We ran r²SCAN+rVV10 on P42/mnm TiO2(100) covered by Pmn21 Te2SO7(010) and found that its work of separation (WoS) is 0.317 J/m², its minimum interfacial distance is 2.22 Å and its interface dipole barrier is -1.08 eV.
We ran r²SCAN+rVV10 on Pm-3m BaMoO3(100) covered by Pm-3m TmMg(100) and found that its work of separation (WoS) is 3.37 J/m², its minimum interfacial distance is 2.18 Å and its V_CPD is -0.114 eV.
We ran r²SCAN+rVV10 on a Ni(111)/rock salt-type TaN(110) stack and found that its film–substrate separation is 2.01 Å.
When Fm-3m SrO(100) covered by I41/a SrWO4(001) is calculated with r²SCAN+rVV10, the work of separation (WoS) is 0.785 J/m², the minimum interfacial distance is 2.54 Å and the interface dipole barrier is 1.61 eV.
When a Cmce LaOS(111)/P4/nmm LaOF(101) stack, lattice match 3 is calculated with r²SCAN+rVV10 with HSE06 band edges, the VBM of LaOS relative to LaOF is 2.23 eV and the CBM of LaOS relative to LaOF is -1.65 eV.
When a Fddd TiSi2(010) contact on I-42d ZnSnAs2(110) is calculated with r²SCAN+rVV10 with HSE06 band edges (remark: this method failed a lab check: a barrier's change between two metals on one substrate), the n-SBH is 0.0528 eV and the p-SBH is 0.591 eV.
We ran r²SCAN+rVV10 with HSE06 band edges on a P63/mmc InSe(0001)/Cmcm Ta3N5(001) stack and found that its VBM of InSe relative to Ta3N5 is -0.674 eV and its CBM of InSe relative to Ta3N5 is -1.79 eV.
We ran r²SCAN+rVV10 on P63mc MoN(10-10) on Fd-3m Si(110) (remark: this method failed a lab check: work of separation) and found that its work of separation (WoS) is 3.11 J/m².
When Pnma NiGe(011) on Pmn21 Ag3PS4(110) is calculated with r²SCAN+rVV10 with HSE06 band edges (remark: this method failed a lab check: a barrier's change between two metals on one substrate), the n-SBH is 1.24 eV and the p-SBH is 1.06 eV.
When bilayer Td-MoTe2 is calculated with r²SCAN+rVV10 (remark: this method failed a lab check: work of separation), the reversible work of separation per unit interface area is 0.330 J/m².
When a F-43m ZnTe(110)/Pnma Ca2Si(100) stack, lattice match 2 is calculated with r²SCAN+rVV10 with HSE06 band edges, the VBM of ZnTe relative to Ca2Si is -0.590 eV and the CBM of ZnTe relative to Ca2Si is 0.767 eV.
When F-43m GaAs(100) covered by F-43m GaP(110), lattice match 2 is calculated with r²SCAN+rVV10, the minimum interfacial distance is 2.30 Å.
We ran r2SCAN on the Y3Si5/InGaAs2(001) contact and found that its interface energy is 0.00390 J/m².
When Fm-3m Pt(100) on P4/mmm Sr2Nb5O9(001) is calculated with r²SCAN+rVV10, the work of separation (WoS) is 2.63 J/m², the minimum interfacial distance is 2.42 Å and the V_CPD is 2.90 eV.
We ran r²SCAN+rVV10 on F-43m InSb(110) covered by Fm-3m K2PtCl6(110) and found that its work of separation (WoS) is 0.229 J/m², its minimum interfacial distance is 2.77 Å and its interface dipole barrier is 0.498 eV.
When Pmc21 ScAlN2(110) [wurtzite (10-10)] covered by P63/m Ti3Se4(10-10) is calculated with r²SCAN+rVV10, the minimum interfacial distance is 1.89 Å and the interface dipole barrier is 1.34 eV.